DFT results

[rVV10] MgSnGe2O4 [Amm2] (remark: doubtful: the cell and its end members may not have kept one structure): energy of mixing ΔE_mix (reference states: MgSn3O4 and MgGe3O4, both in space group Amm2) = 19.35 meV atom⁻¹
[LDA] MgSn2GeO4 [Pm] (remark: doubtful: the cell and its end members may not have kept one structure): energy of mixing ΔE_mix (reference states: MgSn3O4 and MgGe3O4, both in space group Amm2) = 7.794 meV atom⁻¹